Ir2CuGa3 (C2, #5) was studied in r2SCAN, where its bulk modulus equals 196 GPa. Hf2N (R-3m, #166) was studied in r2SCAN, where its bulk modulus equals 181 GPa. Within PBEsol, La7ThTa7SiO32 (P1, #1) is found to have a bulk modulus of 143 GPa. Zr2Sn (Pnma, #62) was studied in r2SCAN, where its bulk modulus equals 106 GPa. NaNb4O5Cl (P4/mmm, #123) was studied in r2SCAN, where its bulk modulus equals 123 GPa. Within PBEsol, TaVBC (Cmcm, #63) is found to have a bulk modulus of 308 GPa. Within r2SCAN, NiCu2Be2 (P4/mmm, #123) is found to have a bulk modulus of 168 GPa. ScTiCo2Si2 (P21/m, #11) was studied in r2SCAN, where its bulk modulus equals 150 GPa.